DFT results

We ran LAK on r2SCAN geometries on an O atom (bonded to 2 In and 1 Ga; 3.26 Å from the defect) at an O vacancy holding one H (charge +1; as H on metal; the missing O was bonded to 2 In and 2 Zn; nearest metals Zn at 1.7 Å, Zn at 2.0 Å, In at 2.1 Å, In at 3.0 Å and In at 3.5 Å) in amorphous phase of InGaZnO4 (270 K/ps quench) (remark: such values missed their lab check; a learned potential made the glass) and found that its ¹⁷O C_Q is 4.35 MHz.